formula	space group	case	functional	result	experiment
GeSe	P21/m	-	optB86b-vdW	crystal density 5.38 g/cm^3; E_hull (compound itself excluded from the hull) 16 meV/atom	GeSe (Pnma): density = 5.6 g/cm³
PaCoGe	P63mc	-	HSE	theoretical E_g^dir 0.32 eV	-
NdCrTeO6	P-31c	-	r2SCAN+U	average volume per atom 13 Å^3/atom	-
NaBi3S5	C2/c	-	r2SCAN+rVV10	static dielectric constant 71	-
NaCaI3	Fddd	-	r²SCAN	crystal density 3.70 g/cm^3; E_hull (compound itself excluded from the hull) 7 meV/atom; E_coh 3.09 eV/atom	-
cubic antiperovskite Ca3BiN	-	-	r²SCAN	theoretical band gap 0.7 eV	-
MgGa2Se2Br2	R-3m	temperature: 300	r2SCAN+rVV10	highest directional κ_L at 300 K (r2SCAN+vdW) 10.4 W m⁻¹ K⁻¹; lattice contribution to the thermal conductivity at 300 K (directional average, single isotope per element, r2SCAN + BTE) 7.33 W m⁻¹ K⁻¹; four-phonon scattering fraction for heat-carrying modes at 300 K from the Boltzmann transport equation with r2SCAN 10.0 %; thermal-conductivity-weighted median phonon mean free path at 300 K from r2SCAN BTE calculations 38.9 nm; κ_ph,a (300 K, r2SCAN BTE) 10.35 W m⁻¹ K⁻¹; BTE-calculated b-direction phonon thermal conductivity κ_ph at 300 K in r2SCAN 10.35 W m⁻¹ K⁻¹	-
chalcopyrite CuAlTe2	-	(101)-oriented surface	r2SCAN+rVV10	specific surface energy 0.6 J/m^2	-
Na2BeSe2	P-4m2	-	r²SCAN	crystal density 3.58 g/cm^3; E_hull (compound itself excluded from the hull) 127 meV/atom; E_coh 3.23 eV/atom	-
Ti2Pt2AlSb	I-42d	-	GGA-PBEsol	average volume per atom 19 Å^3/atom	-
Ag	C2/m	-	r²SCAN	magnetization M 0.0 μB/atom	-
BeCo2S4	Fd-3m	-	r²SCAN	crystal density 4.19 g/cm^3; E_hull (compound itself excluded from the hull) 38 meV/atom; E_coh 4.26 eV/atom	-